Computed values

AlB3N4 (space group P-43m)
functional: PET-OMAD-S (machine-learned potential)
Voigt–Reuss–Hill shear modulus: 228.1 GPa
polycrystalline Young's modulus (Hill): 547.3 GPa
elastic modulus C11: 535.1 GPa
elastic modulus C12: 187.8 GPa
elastic modulus C44: 273.8 GPa
isotropic Poisson ratio (VRH): 0.200

monoclinic CsAuF5 (space group C2/m)
functional: PET-MAD-S 1.6 (machine-learned potential)
Voigt–Reuss–Hill shear modulus: 12.33 GPa
polycrystalline Young's modulus (Hill): 31.40 GPa
isotropic Poisson ratio (VRH): 0.274
isotropic aggregate VP: 2.664 km/s
polycrystalline transverse sound velocity: 1.487 km/s
elastic Debye temperature θD: 187.8 K

hexagonal MoNiSn (space group P63/mmc)
functional: PET-OMat-S (machine-learned potential)
Voigt–Reuss–Hill shear modulus: 53.09 GPa
polycrystalline Young's modulus (Hill): 143.6 GPa
elastic modulus C11: 235.2 GPa
elastic modulus C12: 144.5 GPa
elastic modulus C13: 113.0 GPa
elastic modulus C33: 247.1 GPa

Ba2AuAs (space group R-3m)
functional: AM05
Voigt–Reuss–Hill shear modulus: 13.21 GPa
polycrystalline Young's modulus (Hill): 33.85 GPa
energy per atom referenced to the Fm-3m structure: 116.2 meV per atom
isotropic Poisson ratio (VRH): 0.282
isotropic aggregate VP: 2.659 km/s

tetragonal Sc4CNO2 (space group I4/mmm)
functional: MACE-MPA-0 (machine-learned potential)
Voigt–Reuss–Hill shear modulus: 133.0 GPa
polycrystalline Young's modulus (Hill): 321.5 GPa
elastic modulus C11: 341.0 GPa
elastic modulus C12: 99.83 GPa
elastic modulus C13: 98.14 GPa
elastic modulus C33: 383.6 GPa

trigonal Ga4P2AsSb (space group P3m1)
functional: PET-OMat-S (machine-learned potential)
Voigt–Reuss–Hill shear modulus: 34.02 GPa
polycrystalline Young's modulus (Hill): 85.72 GPa
elastic modulus C11: 104.3 GPa
elastic modulus C12: 38.24 GPa
elastic modulus C13: 30.32 GPa
elastic modulus C33: 130.0 GPa

trigonal Sc3GaAl2N6 (space group P3m1)
functional: MACE-MPA-0 (machine-learned potential)
Voigt–Reuss–Hill shear modulus: 59.87 GPa
polycrystalline Young's modulus (Hill): 159.6 GPa
elastic modulus C11: 253.2 GPa
elastic modulus C12: 114.4 GPa
elastic modulus C13: 119.2 GPa
elastic modulus C33: 223.0 GPa

Cd3Sn3Se2Te4 (space group C2/m)
functional: PET-MAD-S 1.6 (machine-learned potential)
Voigt–Reuss–Hill shear modulus: 16.95 GPa
polycrystalline Young's modulus (Hill): 44.65 GPa
isotropic Poisson ratio (VRH): 0.317
isotropic aggregate VP: 3.099 km/s
polycrystalline transverse sound velocity: 1.604 km/s
elastic Debye temperature θD: 174.8 K

monoclinic Ba2SrZn3O6 (space group C2)
functional: HISS
Voigt–Reuss–Hill shear modulus: 39.56 GPa
polycrystalline Young's modulus (Hill): 104.9 GPa
max. Γ phonon freq. (computed cell): 670.8 cm^-1
mixing energy relative to BaZnO2 and SrZnO2 in the P3121 structure: 2.441 meV per atom
isotropic Poisson ratio (VRH): 0.325
isotropic aggregate VP: 5.203 km/s

tetragonal CsClF (space group I4/mmm)
functional: PET-MAD-S 1.6 (machine-learned potential)
Voigt–Reuss–Hill shear modulus: 8.87 GPa
polycrystalline Young's modulus (Hill): 23.37 GPa
elastic modulus C11: 28.46 GPa
elastic modulus C12: 17.98 GPa
elastic modulus C13: 12.01 GPa
elastic modulus C33: 55.13 GPa

trigonal TiNbSi3C5 (space group P3m1)
functional: SevenNet-0 (machine-learned potential)
Voigt–Reuss–Hill shear modulus: 70.93 GPa
polycrystalline Young's modulus (Hill): 189.8 GPa
elastic modulus C11: 310.1 GPa
elastic modulus C12: 132.9 GPa
elastic modulus C13: 145.4 GPa
elastic modulus C33: 290.3 GPa

orthorhombic Y2SSe2 (space group Immm)
functional: PET-OMAD-S (machine-learned potential)
Voigt–Reuss–Hill shear modulus: 29.06 GPa
polycrystalline Young's modulus (Hill): 73.89 GPa
isotropic Poisson ratio (VRH): 0.271
isotropic aggregate VP: 4.502 km/s
polycrystalline transverse sound velocity: 2.522 km/s
elastic Debye temperature θD: 279.5 K